the gas-phase dissociative electron attachment e⁻ + CHI3 → CI3 + H⁻ was studied in PBE0-D3(BJ)//ωB97X-D3(BJ) (remark: not checked against measurements), where its thermochemical threshold energy at 0 K equals 3.11 eV. Carbon replacing arsenic in zinc-blende BAs (defect charge -1, carrier-phonon scattering not included) was studied in HSE06 (partly with r²SCAN force constants) + T-matrix and Boltzmann transport (remark: the same calculation in r2SCAN missed its lab check on dopants that give free carriers; from a small supercell, whose images affect the defect strongly), where its lattice thermal conductivity at 300 K (1e17 defects/cm³) equals 1600 W/(m K), its lattice thermal conductivity at 300 K (1e18 defects/cm³) equals 1410 W/(m K), its lattice thermal conductivity at 300 K (1e19 defects/cm³) equals 735 W/(m K), its lattice thermal conductivity at 300 K (1e20 defects/cm³) equals 230 W/(m K) and its lattice thermal conductivity at 300 K (1e21 defects/cm³) equals 83.2 W/(m K).